When InSbTeSSe in Pm is calculated with r2SCAN+D3(BJ), the volume is 30.8 Å³/atom. When IrPS in P2<sub>1</sub>3 (ε_[001] = +3.6%, uniaxial) is calculated with MS0, the volume is 15.3 Å³/atom. When SrAl2P2 in R-3m is calculated with r2SCAN+SOC, the volume is 22.8 Å³/atom. We ran r2SCAN+rVV10 on vanadium disulfide (VS<sub>2</sub>) in R3m (ε_[1-100] = -3.6%, uniaxial) and found that its volume is 17.3 Å³/atom.